First-principles data

Formula & Space group & System & Functional & Remark & Result & experimental value \\
\hline
ScSnSbTe$_4$ & R3m & - & HSE06 & - & calculated bandgap 0.6 eV & - \\
CsLiO$_2$Cl & Cm & - & PBEsol & - & compression modulus 17 GPa & - \\
sodium lithium rhodium chloride (Na$_2$LiRhCl$_6$) & R3 & +0.8% strain applied along the [0001] axis & r2SCAN+rVV10+SOC & - & average volume per atom 23 A^3/atom & - \\
vanadium molybdenum nitride (VMoN$_2$) & Amm2 & - & PBEsol & - & Θ$_D$ (elastic) 877.8 K & - \\
Cd$_6$SSe$_5$ & P3m1 & - & HISS & - & calculated bandgap 2.0 eV & - \\
intermetallic AgZn$_5$ & P$\bar{6}$2m & - & LDA & - & compression modulus 118 GPa & - \\
Sc4Zn3Mg & R-3m & - & PBEsol & - & formation energy -0.3 eV atom⁻¹ & - \\
zinc-blende CdS & F-43m & - & DD-r2SCANH & - & calculated bandgap 2.6 eV & band gap 2.4 eV (zincblende, 300 K, direct) \\
2H-tungsten(IV) telluride & P6$_3$/mmc & (0001) in-plane biaxial strain of +2.4% & r2SCAN+rVV10 & - & total energy per atom referenced to zero strain 14.24 meV/atom; average in-plane stress (σ$_{xx}$ + σ$_{yy}$)/2 (tensile > 0) 3.583 GPa & - \\
intermetallic HfCuSn & F$\bar{4}$3m & - & r2SCAN & - & bulk resistivity at room temperature 24 μΩ cm & - \\
titanium vanadium germanide (TiVGe) & P4/nmm & applied [001]–[110] shear of +3.6% & PBEsol & - & calculated bandgap 0.0 eV & - \\
CdZn$_2$SeTe$_2$ & P2 & +2.4% uniaxial deformation along [010], cell otherwise fixed & r2SCAN & - & total energy per atom referenced to zero strain 4.335 meV/atom; axial stress under uniaxial loading (tensile positive) 2.212 GPa & - \\
intermetallic V$_2$Pd$_3$ & I4/mmm & - & BEEF-vdW & - & formation energy -0.2 eV atom⁻¹ & - \\
Ti2Rh & I4/mmm & -3.6% biaxial strain in the (001) plane, other dimensions held & HSE06 & doubtful: the average over energy may be far from the value at the Fermi level itself, and can even change the other way & near-Fermi-level density of states (DOS, window half-width ≈ 0.2 eV) 0.310 states/eV per atom & - \\
intermetallic CaNiCu$_2$ & R3m & - & SCAN & - & calculated bandgap 0.0 eV & - \\
CsKRbLaI$_6$ & R3 & - & r2SCAN & - & calculated bandgap 3.7 eV & - \\
lead magnesium sulfide (Pb$_3$Mg$_2$S$_5$) & R$\bar{3}$m & - & rMS-RPBEl & - & directionally averaged hole effective mass (harmonic mean) 0.282 m_e & - \\
LiAgB$_2$O$_4$ & I$\bar{4}$ & - & PBEsol & without LO-TO splitting & highest optical phonon frequency at Γ 935 1/cm & - \\
cadmium mercury telluride (CdHgTe$_2$) & Pmn2$_1$ & - & HSE06 & - & formation energy -0.4 eV atom⁻¹ & - \\
intermetallic La$_6$InSn$_3$ & Pmm2 & - & PBEsol & - & ρ 7.002 g cm⁻³; ⟨d$_{NN}$⟩ 3.180 Å; a-axis length 5.040 Å; lattice parameter b 8.407 Å; cell parameter along the c axis 7.301 Å; ⟨d⟩ from the Sn site to its 9 NNs 3.305 Å & - \\
vanadium iron antimonide (VFeSb) & P6$_3$/mmc & -1.5% strain applied along the [1$\bar{1}$00] axis & PBEsol & - & average volume per atom 14 A^3/atom & - \\
Cd$_5$ZnTeS$_3$Se$_2$ & Cm & - & PBEsol & - & transverse sound velocity v$_t$ of the polycrystalline aggregate 1.763 km s⁻¹; Θ$_D$ (elastic) 199.0 K & - \\
W2OF8 & C2/m & - & LDA & - & average volume per atom 14 A^3/atom & - \\
Au4In7Pd & P-43m & - & r2SCAN & - & calculated bandgap 0.0 eV & - \\